Simulation summary

With r2SCAN+rVV10, we obtain for monoclinic C9H6O4 [#14] a nearest-neighbour C–H distance of 1.08 Å, a nearest-neighbour C–O distance of 1.21 Å and a nearest-neighbour C–C distance of 1.37 Å. With DFT (r2SCAN), we obtain for tetragonal CaZrTaIr2 [#119] a nearest-neighbour Ir–Ir distance of 2.57 Å, a nearest-neighbour Ta–Ir distance of 2.63 Å, a nearest-neighbour Zr–Ir distance of 2.63 Å and a nearest-neighbour Ca–Ir distance of 3.42 Å. Calculations on orthorhombic Mg8AuGa2 [#71] with DFT (r2SCAN) yield a nearest-neighbour Mg–Au distance of 2.79 Å, a nearest-neighbour Mg–Ga distance of 2.82 Å and a nearest-neighbour Mg–Mg distance of 2.94 Å. With DFT (r2SCAN), we obtain for AgAu6Zn6 [P6/mmm] a nearest-neighbour Zn–Zn distance of 2.62 Å, a nearest-neighbour Au–Zn distance of 2.67 Å and a nearest-neighbour Ag–Au distance of 2.99 Å. Calculations on monoclinic MgPd2Ga8 [#12] with DFT (r2SCAN) yield a nearest-neighbour Pd–Ga distance of 2.51 Å, a nearest-neighbour Ga–Ga distance of 2.56 Å and a nearest-neighbour Mg–Pd distance of 2.69 Å. Calculations on cubic Mg2CrH6 [#225] with DFT (r2SCAN) yield a nearest-neighbour Cr–H distance of 1.66 Å and a nearest-neighbour Mg–H distance of 2.34 Å. Calculations on tetragonal ScAl2Ge [#139] with DFT (r2SCAN) yield a nearest-neighbour Al–Al distance of 2.74 Å and a nearest-neighbour Sc–Ge distance of 2.74 Å. With DFT (r2SCAN), we obtain for tetragonal Hf2CoPt9 [#123] a nearest-neighbour Co–Pt distance of 2.76 Å, a nearest-neighbour Pt–Pt distance of 2.76 Å and a nearest-neighbour Hf–Pt distance of 2.78 Å. Calculations on rhombohedral La2Ni15In2 [#166] with DFT (r2SCAN) yield a nearest-neighbour Ni–Ni distance of 2.44 Å, a nearest-neighbour Ni–In distance of 2.57 Å and a nearest-neighbour La–Ni distance of 2.96 Å. With DFT (r2SCAN), we obtain for monoclinic Ba2EuIrO6 [#12] a nearest-neighbour Ir–O distance of 1.95 Å, a nearest-neighbour Eu–O distance of 2.27 Å and a nearest-neighbour Ba–O distance of 2.88 Å. Calculations on monoclinic TlReOBr4 [#12] with r2SCAN+rVV10 yield a nearest-neighbour Re–O distance of 1.88 Å, a nearest-neighbour Re–Br distance of 2.50 Å and a nearest-neighbour Tl–Br distance of 3.29 Å. Calculations on orthorhombic BaAgScSe3 [#63] with r2SCAN+rVV10 yield a nearest-neighbour Ag–Se distance of 2.57 Å, a nearest-neighbour Sc–Se distance of 2.81 Å and a nearest-neighbour Ba–Se distance of 3.21 Å. With DFT (r2SCAN), we obtain for triclinic LiSrP3O9 [#2] a nearest-neighbour P–O distance of 1.49 Å, a nearest-neighbour Li–O distance of 1.97 Å and a nearest-neighbour Sr–O distance of 2.47 Å. Calculations on triclinic C11H5N3O4 [#2] with r2SCAN+rVV10 yield a nearest-neighbour C–H distance of 1.08 Å, a nearest-neighbour C–N distance of 1.16 Å, a nearest-neighbour O–N distance of 1.23 Å, a nearest-neighbour C–O distance of 1.34 Å and a nearest-neighbour C–C distance of 1.37 Å. Calculations on RbIr2F11 [Ibam] with DFT (r2SCAN) yield a nearest-neighbour Ir–F distance of 1.85 Å and a nearest-neighbour Rb–F distance of 2.89 Å. Calculations on trigonal LiAgSnCl6 [#163] with DFT (r2SCAN) yield a nearest-neighbour Sn–Cl distance of 2.46 Å, a nearest-neighbour Li–Cl distance of 2.55 Å and a nearest-neighbour Ag–Cl distance of 2.76 Å.